Computed values

Compound, Space group, Case, Method, Remark, εs, expt.
Li4AsH, "I41/a, no. 88", -1.5% uniaxial strain along [001], GGA-PBEsol, -, 22, -
alpha-cristobalite SiO2, P41212, "+2% biaxial strain in the (100) plane, other dimensions held", GGA-PBEsol, -, 4, "unstrained SiO2 (cristobalite, P41212): static permittivity = 3.81 (ceramic, microwave frequency)"
ZrSiC2, "R3m, no. 160", "+2.25% uniaxial strain along [0001], other dimensions held", GGA-PBEsol, doubtful, 21, -
ScInN2, P4/mmm, -, GGA-PBEsol, doubtful, 61, -
Rb3NbO8, I-42m, on the lattice of K3NbO8, GGA-PBE, -, 8, -
HfSnO4, "Cm, no. 8", -, r2SCAN meta-GGA, -, 11, -
hexagonal Y2O3, "P-3m1, no. 164", -, GGA-PBE, -, 22, "Y2O3 (cubic, Ia-3): static permittivity = 15"
Ba2OsH6, "Fm-3m, no. 225", -, GGA-PBEsol, -, 11, -